Simulation summary

At the PET-OMat-S (machine-learned potential) level, trigonal Cr5Te8 in No. 164 (-1% biaxial strain in the (0001) plane) shows an energy relative to the unstrained cell of 1.338 meV/atom and a mean in-plane stress, positive in tension of -0.849 GPa.
At the MACE-MPA-0 (machine-learned potential) level, monoclinic Sc2TiSiO7 in No. 8 (-0.5% uniaxial strain along [100]) shows an energy relative to the unstrained cell of 0.204 meV/atom and a uniaxial stress, positive in tension of -1.036 GPa.
According to GFN1-xTB (tight binding), monoclinic Pb3Se2Te in No. 12 (+1% biaxial strain in the (001) plane) has an energy relative to the unstrained cell of 1.946 meV/atom and a mean in-plane stress, positive in tension of 1.137 GPa.
At the PW91 level, antifluorite sodium telluride (+0.8% uniaxial strain along [111]) shows an energy relative to the unstrained cell of 0.131 meV/atom and a uniaxial stress, positive in tension of 0.238 GPa.
According to LDA, orthorhombic ordered Si0.5Ge0.5 in No. 40 (-0.8% uniaxial strain along [100]) has an energy relative to the unstrained cell of 0.656 meV/atom and a uniaxial stress, positive in tension of -1.279 GPa.
According to PBE+D3(BJ), TaSnS2Se2 in P3m1 (-2.4% biaxial strain in the (0001) plane, other dimensions held) (remark: doubtful) has an energy relative to the unstrained cell of 14.07 meV/atom.
At the WC level, a nanosheet of PbBi2Se4 (+3% uniaxial strain in its plane, at right angles to a shortest lattice vector, other dimensions held) shows an energy relative to the unstrained cell of 5.281 meV/atom and a uniaxial stress, positive in tension of 2.549 N/m.
According to PET-OMAD-S (machine-learned potential), tetragonal Zn4GeSi3N8 in No. 81 (+1.6% biaxial strain in the (110) plane, other dimensions held) has an energy relative to the unstrained cell of 7.701 meV/atom and a mean in-plane stress, positive in tension of 7.089 GPa.
At the EAM (force field) level, orthorhombic ordered W0.5Mo0.5 in No. 65 (+1% biaxial strain in the (001) plane) shows an energy relative to the unstrained cell of 4.853 meV/atom and a mean in-plane stress, positive in tension of 4.835 GPa.
According to PET-OMat-S (machine-learned potential), rutile vanadium dioxide (+2% uniaxial strain along [001]) (remark: doubtful: it relaxed to a cell whose proportions differ from the given one's by over 8%) has an energy relative to the unstrained cell of 3.167 meV/atom and a uniaxial stress, positive in tension of 5.103 GPa.
According to GFN1-xTB (tight binding), hexagonal ordered Si0.5Sn0.5 in No. 186 (+1% uniaxial strain along [1-100]) has an energy relative to the unstrained cell of 0.487 meV/atom and a uniaxial stress, positive in tension of 0.593 GPa.
According to PET-OMat-S (machine-learned potential), trigonal HfNb2CN2 in No. 156 (+2% biaxial strain in the (11-20) plane) has an energy relative to the unstrained cell of 13.11 meV/atom and a mean in-plane stress, positive in tension of 8.782 GPa.
At the PBE level, Ba2SnTiO6 in P4/mmm (+3% biaxial strain in the (001) plane) shows an energy relative to the unstrained cell of 20.18 meV/atom and a mean in-plane stress, positive in tension of 7.511 GPa.
According to SevenNet-0 (machine-learned potential), cubic Tb3Al in No. 221 (+2% uniaxial strain along [111], other dimensions held) has an energy relative to the unstrained cell of 2.299 meV/atom and a uniaxial stress, positive in tension of 1.312 GPa.
According to PET-OMat-S (machine-learned potential), monoclinic GeSi3C3Sn in No. 8 (-0.5% biaxial strain in the (100) plane) has an energy relative to the unstrained cell of 0.682 meV/atom and a mean in-plane stress, positive in tension of -1.632 GPa.
At the rigid-ion Morse (force field) level, BaZnO2 in P3121 (+1.5% biaxial strain in the (0001) plane) shows an energy relative to the unstrained cell of 2.609 meV/atom and a mean in-plane stress, positive in tension of 1.625 GPa.
At the PET-MAD-S 1.6 (machine-learned potential) level, D023 zirconium trialuminide in No. 139 (+4.5% biaxial strain in the (001) plane) shows an energy relative to the unstrained cell of 44.52 meV/atom and a mean in-plane stress, positive in tension of 8.663 GPa.
At the MACE-MPA-0 (machine-learned potential) level, rhombohedral Li2Cd2NP in No. 160 (+4.5% shear strain between [0001] and [11-20]) shows an energy relative to the unstrained cell of 3.085 meV/atom and a shear stress of 1.377 GPa.
At the PBE level, InGaAl2N4 in Cm (+4.5% uniaxial strain along [001], other dimensions held) shows an energy relative to the unstrained cell of 21.45 meV/atom and a uniaxial stress, positive in tension of 12.35 GPa.
According to PBE, baddeleyite-type TiO2 in P21/c (-1.6% biaxial strain in the (001) plane) has an energy relative to the unstrained cell of 6.184 meV/atom and a mean in-plane stress, positive in tension of -6.379 GPa.
According to PET-OMat-S (machine-learned potential), orthorhombic WSnS4 in No. 74 (+1% uniaxial strain along [010]) has an energy relative to the unstrained cell of 0.340 meV/atom and a uniaxial stress, positive in tension of 0.413 GPa.
At the TPSS level, In3AlN4 in Cm (+0.75% biaxial strain in the (001) plane) shows an energy relative to the unstrained cell of 0.919 meV/atom and a mean in-plane stress, positive in tension of 1.632 GPa.
According to PBE, Ru3Rh2Al5 in P4/mmm (-2% biaxial strain in the (100) plane) (remark: doubtful: it includes the strain energy of another functional's geometry) has an energy relative to the unstrained cell of 26.51 meV/atom.
According to MACE-MPA-0 (machine-learned potential), rhombohedral TaVCSi in No. 160 (+2.25% biaxial strain in the (0001) plane) has an energy relative to the unstrained cell of 10.31 meV/atom and a mean in-plane stress, positive in tension of 5.636 GPa.